First-principles data

With r2SCAN+U, we obtain for tetragonal Ca3Fe2Zr2SiO12 [I41/acd] an average electron effective mass of 38.00 m₀.
With r2SCAN+rVV10, we obtain for In3ThCl7 [Cm] an average electron effective mass of 0.93 m₀.